## Sn2HfSiO8 in Cmmm
PET-OMAD-S (machine-learned potential) results
remark: without LO-TO splitting
top zone-centre optical mode: 791 cm-1

## RbSr2TaO5 in Immm
hybrid DFT (HSE06) results
remark: without LO-TO splitting
top zone-centre optical mode: 718 cm-1

## Pb3Zn2S4Te in R3m
DFT (PBEsol) results
remark: without LO-TO splitting
top zone-centre optical mode: 309 cm-1

## ZrNbAl4 in F-43m, +1% biaxial strain in the (001) plane
hybrid DFT (HSE06) results
remark: without LO-TO splitting
top zone-centre optical mode: 505 cm-1

## Eu2Bi3 in Immm
DFT (r2SCAN) results
remark: without LO-TO splitting
top zone-centre optical mode: 108 cm-1

## GaNbO4 in F-43m
MACE-MPA-0 (machine-learned potential) results
remark: without LO-TO splitting
top zone-centre optical mode: 918 cm-1

## SrAg2Te2 in P-3m1
optB88-vdW results
remark: without LO-TO splitting
top zone-centre optical mode: 131 cm-1

## ordered AlP0.75As0.25 in Amm2
DFT (PBEsol) results
remark: without LO-TO splitting
top zone-centre optical mode: 426 cm-1

## Zn2SnSiAs4 in I-42m
hybrid DFT (HSE06) results
remark: without LO-TO splitting
top zone-centre optical mode: 415 cm-1

## YCuOS in P4/nmm, at 5 GPa
DFT (PBEsol) results
remark: without LO-TO splitting
top zone-centre optical mode: 569 cm-1

## Nb2IrCo3 in R-3m, on the lattice of Zr2IrCo3
DFT (r2SCAN) results
remark: doubtful: the cells may be in different spin or electronic states, so their differences needn't come from the stated change; without LO-TO splitting
top zone-centre optical mode: 324 cm-1

## LiO2Cl in Cmcm, at 3 GPa
PET-OMat-S+D3(BJ) (machine-learned potential) results
remark: without LO-TO splitting
top zone-centre optical mode: 811 cm-1

## Ca2NiPd in Fm-3m
hybrid DFT (HSE06) results
remark: doubtful: a missing or small moment may come from starting with too little spin, or none; without LO-TO splitting
top zone-centre optical mode: 217 cm-1

## ordered CaMg0.5Zn1.5 in R-3m
hybrid DFT (HSE06) results
remark: without LO-TO splitting
top zone-centre optical mode: 248 cm-1

## Ti3Zn2Al in P4/mmm
DFT (PBEsol) results
remark: without LO-TO splitting
top zone-centre optical mode: 319 cm-1

## Zr2Co2Ag in Immm, on the lattice of Zr2Co2Cu
DFT (PBEsol) results
remark: without LO-TO splitting
top zone-centre optical mode: 333 cm-1